With GGA-PBE, we obtain for PZT 50/50 (Pb₂ZrTiO₆) (P4mm) (remark: doubtful: it includes the strain energy of another functional's geometry) a relative energy E_rel (reference: I4mm structure) of -11.34 meV/atom.